First-principles data

Within HSE06 on r²SCAN geometries, an extra Bi atom in amorphous fluorosilicate glass (SiOF) with 7% F (in charge state 0, mean value across supercells) (remark: not checked against measurements; the glass is a bond-switching model; charge or spin leaves the guest in some cells) is found to have an overall barrier to travel 10 Å from the most stable position of 2.09 eV. Within HSE06 on r²SCAN geometries, an extra Ir atom in organosilicate glass (SiCOH) with two methyl groups to three Si (charge 0, mean over cells) (remark: not checked against measurements; the glass is a bond-switching model; a saddle is unconfirmed; a lower path may be missing) is found to have an overall barrier to travel 10 Å from the most stable position of 2.30 eV. an extra Ru atom in amorphous Si4O5N2 (charge +1, mean over cells) was studied in r²SCAN+rVV10 on r²SCAN geometries (remark: not checked against measurements; a learned potential made the glass), where its overall barrier to travel 10 Å from the most stable position equals 2.15 eV. Within r²SCAN+rVV10 on r²SCAN geometries, a single Na interstitial in H-free a-SiOC containing 9% C (in charge state +1, mean value across supercells) (remark: not checked against measurements; the glass is a bond-switching model) is found to have an overall barrier to travel 10 Å from the most stable position of 0.63 eV. Within r²SCAN+rVV10 on r²SCAN geometries, Co interstitial in a-CaMgSi2O6 (in charge state +2, mean value across supercells) (remark: not checked against measurements; a learned potential made the glass) is found to have an overall barrier to travel 10 Å from the most stable position of 2.23 eV. Within HSE06 on r²SCAN geometries, an extra Al atom in amorphous SiO2 of ordinary density, built by bond switching (charge 0, mean over cells) (remark: not checked against measurements; the glass is a bond-switching model) is found to have an overall barrier to travel 10 Å from the most stable position of 2.64 eV. an extra aluminum atom in amorphous SiOₓ where x = 1.5 (in charge state 0, mean value across supercells) was studied in r²SCAN+rVV10 on r²SCAN geometries (remark: not checked against measurements; the glass is a bond-switching model), where its overall barrier to travel 10 Å from the most stable position equals 2.25 eV. K interstitial in a-ZrSiO4 (in charge state +1, mean value across supercells) was studied in r²SCAN+rVV10 on r²SCAN geometries (remark: not checked against measurements; a learned potential made the glass), where its overall barrier to travel 10 Å from the most stable position equals 3.03 eV. an extra Ca atom in hydrogenated amorphous silicon nitride (SiN:H) with 20% H (charge 0, mean over cells) was studied in PBEsol on r²SCAN geometries (remark: not checked against measurements; the glass is a bond-switching model; the guest binds to a flaw of the glass in some cells; a lower path may be missing), where its overall barrier to travel 10 Å from the most stable position equals 2.41 eV. Within DD-PBE0 on r²SCAN geometries, an interstitial Mo atom in phosphosilicate glass with P/Si ratio 1/8 (in charge state +1, mean value across supercells) (remark: not checked against measurements; the glass is a bond-switching model; an electronic state is unsure; a lower path may be missing) is found to have an overall barrier to travel 10 Å from the most stable position of 1.92 eV. Al interstitial in a-ZrSiO4 (in charge state +1, mean value across supercells) was studied in r²SCAN+rVV10 on r²SCAN geometries (remark: not checked against measurements; a learned potential made the glass; charge or spin leaves the guest in some cells; an electronic state is unsure), where its overall barrier to travel 10 Å from the most stable position equals 3.43 eV. Within DD-PBE0 on r²SCAN geometries, interstitially incorporated Ga in H-containing amorphous SiBCN (8% H) (in charge state +1, mean value across supercells) (remark: not checked against measurements; the glass is a bond-switching model; the guest binds to a flaw of the glass in some cells; may be too low, as a lower state was found; a lower path may be missing) is found to have an overall barrier to travel 10 Å from the most stable position of 2.31 eV. an extra Ge atom in amorphous SiO2 (charge 0, mean over cells) was studied in r²SCAN+rVV10 on r²SCAN geometries (remark: not checked against measurements; a learned potential made the glass; an electronic state is unsure), where its overall barrier to travel 10 Å from the most stable position equals 1.95 eV. an added Cu atom in hydrogenated amorphous silicon carbide with 42% H (SiC:H) (in charge state 0, mean value across supercells) was studied in HSE06 on r²SCAN geometries (remark: not checked against measurements; the glass is a bond-switching model), where its overall barrier to travel 10 Å from the most stable position equals 1.60 eV. an extra Ru atom in organosilicate glass (SiCOH) with two methyl groups to three Si (charge +1, mean over cells) was studied in HSE06 on r²SCAN geometries (remark: not checked against measurements; the glass is a bond-switching model), where its overall barrier to travel 10 Å from the most stable position equals 0.61 eV. Mo interstitial in a-GeSe2 (in charge state 0, mean value across supercells) was studied in HSE06 on r²SCAN geometries (remark: not checked against measurements; a learned potential made the glass; an electronic state is unsure; the guest binds to a flaw of the glass in some cells; a lower path may be missing; a saddle is unconfirmed), where its overall barrier to travel 10 Å from the most stable position equals 3.70 eV. Within r2SCAN, an extra Ba atom in amorphous SiO2 (charge +2, mean over cells) (remark: not checked against measurements; a learned potential made the glass; a lower path may be missing) is found to have an overall barrier to travel 10 Å from the most stable position of 1.44 eV. Na interstitial in a-MgAl2O4 (in charge state +1, mean value across supercells) was studied in DD-PBE0 on r²SCAN geometries (remark: not checked against measurements; a learned potential made the glass), where its overall barrier to travel 10 Å from the most stable position equals 2.32 eV. an extra Cu atom in amorphous GeSe2 (charge +1, mean over cells) was studied in DD-PBE0 on r²SCAN geometries (remark: not checked against measurements; a learned potential made the glass; the guest binds to a flaw of the glass in some cells), where its overall barrier to travel 10 Å from the most stable position equals 0.84 eV. Within PBEsol on r²SCAN geometries, an added ruthenium atom in amorphous SiO2 with OH/Si = 1/6 (in charge state +1, mean value across supercells) (remark: not checked against measurements; the glass is a bond-switching model; an electronic state is unsure) is found to have an overall barrier to travel 10 Å from the most stable position of 1.59 eV. Within r²SCAN+rVV10 on r²SCAN geometries, an extra Cu atom in amorphous TiSi2O6 (charge +1, mean over cells) (remark: not checked against measurements; a learned potential made the glass) is found to have an overall barrier to travel 10 Å from the most stable position of 0.90 eV. Al interstitial in a-ZnSnO3 (in charge state +3, mean value across supercells) was studied in r2SCAN (remark: not checked against measurements; a learned potential made the glass), where its overall barrier to travel 10 Å from the most stable position equals 2.58 eV. Cu interstitial in a-Na2Si2O5 (in charge state +1, mean value across supercells) was studied in HSE06 on r²SCAN geometries (remark: not checked against measurements; a learned potential made the glass; a saddle is unconfirmed; a lower path may be missing), where its overall barrier to travel 10 Å from the most stable position equals 1.82 eV. an interstitial Rh atom in amorphous hydrogenated silicon nitride, a-SiN:H, containing 20 at.% H (in charge state 0, mean value across supercells) was studied in r2SCAN (remark: not checked against measurements; the glass is a bond-switching model; the guest binds to a flaw of the glass in some cells), where its overall barrier to travel 10 Å from the most stable position equals 2.33 eV.